First-principles data

| Compound | Symmetry | System | Functional | Remark | Result |
|---|---|---|---|---|---|
| ordered NaScS1.5Te0.5 | C2, No. 5 | - | r2SCAN | doubtful: it relaxed to a cell whose proportions differ from the given one's by over 8% | calculated smallest direct gap 2.954 eV |
| CoPdNi2 | R3m, No. 160 | +1.2% biaxial strain in the (0001) plane | EAM (force field) | - | lowest optical phonon at the zone centre (negative if imaginary) 71.19 cm⁻¹ |
| Sc2RuNi | P4/mmm, No. 123 | at 20 GPa | AM05 | - | volume 14 Å³ per atom |
| ordered HfPtGe0.5Sn0.5 | R3m, No. 160 | - | r2SCAN | - | mean electron mass 0.86 electron masses |